Computed values

Task: estimate the BEEF-vdW result for LaCo2Zn5(0 1 0) in #71 (7.2 Å film) (remark: doubtful: it includes the strain energy of another functional's geometry).
Answer: surface energy 1.11 J/m²

Task: estimate the r²SCAN+D3(BJ) result for TaAsO5(1 0 0) in #85 (10.0 Å film).
Answer: surface energy 1.49 J/m²

Q: What does HSE06 give for Mg6Bi2N(1 1 1) in #225 (15.6 Å film) (remark: doubtful: it includes the strain energy of another functional's geometry)?
A: The surface energy is 0.50 J/m².

Q: What does r²SCAN give for Ta substituting for Zr in Zr2Ti3Ir in R-3m (1 in 8)?
A: The density of states within about 0.4 eV of the Fermi level is 1.059 states/eV per atom.

Q: What does r²SCAN give for a neutral V_S center (5-fold site) in Ba6ZrS8 in #225 (30-atom cell) (remark: doubtful: the moment doesn't fit the electron count, so bands are partly filled on this k-mesh)?
A: The net spin moment of the cell is 1.387 μB and the largest spin moment on one atom is 0.138 μB.

Task: estimate the PBEsol result for IrNi5Zn6(0 1 0) in #65 (12.2 Å film).
Answer: density of states within about 0.2 eV of the Fermi level 0.442 states/eV per atom

Task: estimate the PBEsol result for MgHfNi in #189.
Answer: density of states within about 0.4 eV of the Fermi level 0.805 states/eV per atom

Task: estimate the BEEF-vdW result for BaMg2P2O8 in #147.
Answer: electron effective mass 0.55 electron masses